{"formula": "m-HfO2 (-111) slab in vacuum (P21/c, 6 cation layers)", "case": "2 substitutional Dy (Hf site, central layers) and 1 V_O per 44 Å² supercell, clean slab", "xc": "r²SCAN+rVV10", "remark": "not checked against measurements", "average bond-vector change from doping in the 1-from-surface cation layer, both-face mean [Å]": 0.09, "average bond-vector change from doping in the 2-from-surface cation layer, both-face mean [Å]": 0.12, "average bond-vector change from doping in the 3-from-surface cation layer, both-face mean [Å]": 0.27}
{"formula": "m-Hf0.5Zr0.5O2 (111) slab in vacuum (P21/c, 6 cation layers)", "case": "Hf/Zr alternating planes, bare surfaces, 1 Sr_Hf and 1 V_O per 49 Å² cell, dopants in the central layers", "xc": "r²SCAN+rVV10", "remark": "not checked against measurements", "average bond-vector change from doping in the 1-from-surface cation layer, both-face mean [Å]": 0.05, "average bond-vector change from doping in the 2-from-surface cation layer, both-face mean [Å]": 0.10, "average bond-vector change from doping in the 3-from-surface cation layer, both-face mean [Å]": 0.34}
{"formula": "a free-standing (101) film of 6 cation layers cut from anatase (I41/amd) TiO2", "case": "2×1 cell, bare, doped with 2 N for O and 1 O vacancy per 39 Å² cell, dopants in the second cation layer", "xc": "r²SCAN+rVV10", "remark": "not checked against measurements", "dopant-induced mean bond-vector change of cation layer 1 (layers counted from the face near the dopants) [Å]": 0.08, "dopant-induced mean bond-vector change of cation layer 2 (layers counted from the face near the dopants) [Å]": 0.52, "dopant-induced mean bond-vector change of cation layer 3 (layers counted from the face near the dopants) [Å]": 0.07, "dopant-induced mean bond-vector change of cation layer 4 (layers counted from the face near the dopants) [Å]": 0.02, "dopant-induced mean bond-vector change of cation layer 5 (layers counted from the face near the dopants) [Å]": 0.01, "dopant-induced mean bond-vector change of cation layer 6 (layers counted from the face near the dopants) [Å]": 0.01}
{"formula": "freestanding HfO2 membrane with (001) faces and 6 cation layers, derived from the antipolar orthorhombic Pbca polymorph", "case": "indexed on a 10.0 × 5.2 × 5.0 Å cell, bare, doped with 1 La for Hf and 1 interstitial H per 52 Å² cell, dopants in the middle layers", "xc": "r²SCAN+rVV10", "remark": "not checked against measurements", "average bond-vector change from doping in the 1-from-surface cation layer, both-face mean [Å]": 0.17, "average bond-vector change from doping in the 2-from-surface cation layer, both-face mean [Å]": 0.15, "average bond-vector change from doping in the 3-from-surface cation layer, both-face mean [Å]": 0.11}
{"formula": "m-ZrO2 (-111) slab in vacuum (P21/c, 6 cation layers)", "case": "2 substitutional Nd (surface-layer Zr site) and 1 V_O per 44 Å² supercell, clean slab", "xc": "r²SCAN+rVV10", "remark": "not checked against measurements", "dopant-induced mean bond-vector change of cation layer 1 (layers counted from the face near the dopants) [Å]": 0.51, "dopant-induced mean bond-vector change of cation layer 2 (layers counted from the face near the dopants) [Å]": 0.08, "dopant-induced mean bond-vector change of cation layer 3 (layers counted from the face near the dopants) [Å]": 0.02, "dopant-induced mean bond-vector change of cation layer 4 (layers counted from the face near the dopants) [Å]": 0.01, "dopant-induced mean bond-vector change of cation layer 5 (layers counted from the face near the dopants) [Å]": 0.00, "dopant-induced mean bond-vector change of cation layer 6 (layers counted from the face near the dopants) [Å]": 0.00}
{"formula": "m-ZrO2 (-111) slab in vacuum (P21/c, 6 cation layers)", "case": "bare, doped with 1 N for O and 1 F for O per 44 Å² cell, dopants in the second cation layer", "xc": "r²SCAN+rVV10", "remark": "not checked against measurements", "dopant-induced mean bond-vector change of cation layer 1 (layers counted from the face near the dopants) [Å]": 0.13, "dopant-induced mean bond-vector change of cation layer 2 (layers counted from the face near the dopants) [Å]": 0.14, "dopant-induced mean bond-vector change of cation layer 3 (layers counted from the face near the dopants) [Å]": 0.03, "dopant-induced mean bond-vector change of cation layer 4 (layers counted from the face near the dopants) [Å]": 0.01, "dopant-induced mean bond-vector change of cation layer 5 (layers counted from the face near the dopants) [Å]": 0.00, "dopant-induced mean bond-vector change of cation layer 6 (layers counted from the face near the dopants) [Å]": 0.00}
{"formula": "m-HfO2 (-111) slab in vacuum (P21/c, 6 cation layers)", "case": "2 H2O per face per 44 Å² cell, with 2 Al substituting Hf and 1 O vacancy in the same cell, dopants in cation layer 2", "xc": "r²SCAN+rVV10", "remark": "not checked against measurements", "dopant-induced mean bond-vector change of cation layer 1 (layers counted from the face near the dopants) [Å]": 0.54, "dopant-induced mean bond-vector change of cation layer 2 (layers counted from the face near the dopants) [Å]": 0.62, "dopant-induced mean bond-vector change of cation layer 3 (layers counted from the face near the dopants) [Å]": 0.23, "dopant-induced mean bond-vector change of cation layer 4 (layers counted from the face near the dopants) [Å]": 0.10, "dopant-induced mean bond-vector change of cation layer 5 (layers counted from the face near the dopants) [Å]": 0.05, "dopant-induced mean bond-vector change of cation layer 6 (layers counted from the face near the dopants) [Å]": 0.03}
{"formula": "a free-standing (101) film of 6 cation layers cut from tetragonal (P42/nmc) Hf0.5Zr0.5O2", "case": "indexed on a 3.6 × 3.6 × 5.2 Å cell, Hf and Zr in alternate planes, bare, doped with 2 Sc for Hf and 1 O vacancy per 45 Å² cell, dopants in the outermost cation layer", "xc": "r²SCAN+rVV10", "remark": "not checked against measurements; the doped film is only metastable", "dopant-induced mean bond-vector change of cation layer 1 (layers counted from the face near the dopants) [Å]": 0.47, "dopant-induced mean bond-vector change of cation layer 2 (layers counted from the face near the dopants) [Å]": 0.22, "dopant-induced mean bond-vector change of cation layer 3 (layers counted from the face near the dopants) [Å]": 0.06, "dopant-induced mean bond-vector change of cation layer 4 (layers counted from the face near the dopants) [Å]": 0.02, "dopant-induced mean bond-vector change of cation layer 5 (layers counted from the face near the dopants) [Å]": 0.01, "dopant-induced mean bond-vector change of cation layer 6 (layers counted from the face near the dopants) [Å]": 0.01}
{"formula": "Pca2_1 ZrO2 (111) slab in vacuum (6 cation layers)", "case": "polar c axis, 1×2 cell, 2 OH⁻ on the P+ face and 2 H⁺ on the P− face, 2 Al_Zr + 1 V_O per 92 Å² cell, Al in the outermost cation layer of the P+ face", "xc": "r²SCAN+rVV10", "remark": "not checked against measurements; includes a lasting rearrangement of the host", "mean change on doping in the bond vectors of cation layer 1, counted from the polarization's positive face [Å]": 0.57, "mean change on doping in the bond vectors of cation layer 2, counted from the polarization's positive face [Å]": 0.18, "mean change on doping in the bond vectors of cation layer 3, counted from the polarization's positive face [Å]": 0.05, "mean change on doping in the bond vectors of cation layer 4, counted from the polarization's positive face [Å]": 0.01, "mean change on doping in the bond vectors of cation layer 5, counted from the polarization's positive face [Å]": 0.00, "mean change on doping in the bond vectors of cation layer 6, counted from the polarization's positive face [Å]": 0.00}
{"formula": "a free-standing (0001) film of 7 cation layers cut from α (corundum, R-3c) Al2O3", "case": "indexed on a 4.8 × 4.8 × 13.0 Å cell, 2×2 cell, bare, doped with 1 In for Al per 78 Å² cell, dopants in the second cation layer", "xc": "r²SCAN+rVV10", "remark": "not checked against measurements", "dopant-induced mean bond-vector change of cation layer 1 (layers counted from the face near the dopants) [Å]": 0.08, "dopant-induced mean bond-vector change of cation layer 2 (layers counted from the face near the dopants) [Å]": 0.06, "dopant-induced mean bond-vector change of cation layer 3 (layers counted from the face near the dopants) [Å]": 0.02, "dopant-induced mean bond-vector change of cation layer 4 (layers counted from the face near the dopants) [Å]": 0.01, "dopant-induced mean bond-vector change of cation layer 5 (layers counted from the face near the dopants) [Å]": 0.00, "dopant-induced mean bond-vector change of cation layer 6 (layers counted from the face near the dopants) [Å]": 0.00}
{"formula": "a free-standing (001) film of 6 cation layers cut from polar orthorhombic (Pca21) ZrO2", "case": "polar axis c, 1×2 cell, with 2 × (OH⁻ added on the positive face and H⁺ added on the negative face), doped with 2 Y for Zr and 1 O vacancy per 53 Å² cell, dopants in the outermost cation layer at the polarization's negative face", "xc": "r²SCAN+rVV10", "remark": "not checked against measurements; includes a lasting rearrangement of the host", "mean change on doping in the bond vectors of cation layer 1, counted from the polarization's positive face [Å]": 0.00, "mean change on doping in the bond vectors of cation layer 2, counted from the polarization's positive face [Å]": 0.01, "mean change on doping in the bond vectors of cation layer 3, counted from the polarization's positive face [Å]": 0.02, "mean change on doping in the bond vectors of cation layer 4, counted from the polarization's positive face [Å]": 0.08, "mean change on doping in the bond vectors of cation layer 5, counted from the polarization's positive face [Å]": 0.33, "mean change on doping in the bond vectors of cation layer 6, counted from the polarization's positive face [Å]": 0.46}
{"formula": "m-HfO2 (001) slab in vacuum (P21/c, 6 cation layers)", "case": "2×1 surface cell, unpassivated surfaces, 1 Nb_Hf and 1 N_O co-doping per 53 Å² supercell, dopants in the first (outermost) cation layer", "xc": "r²SCAN+rVV10", "remark": "not checked against measurements", "dopant-induced mean bond-vector change of cation layer 1 (layers counted from the face near the dopants) [Å]": 0.47, "dopant-induced mean bond-vector change of cation layer 2 (layers counted from the face near the dopants) [Å]": 0.16, "dopant-induced mean bond-vector change of cation layer 3 (layers counted from the face near the dopants) [Å]": 0.07, "dopant-induced mean bond-vector change of cation layer 4 (layers counted from the face near the dopants) [Å]": 0.03, "dopant-induced mean bond-vector change of cation layer 5 (layers counted from the face near the dopants) [Å]": 0.01, "dopant-induced mean bond-vector change of cation layer 6 (layers counted from the face near the dopants) [Å]": 0.01}